crystal; symmetry; method; bulk modulus [GPa]
Ti3CSb; Cmcm, no. 63; r²SCAN; 144
VCu3Si8P12; P1; r²SCAN; 101
Ba3Pt2Bi3; Cmcm, no. 63; r2SCAN+rVV10; 47
VNi12Ge3; P4/mmm, no. 123; r2SCAN+rVV10; 228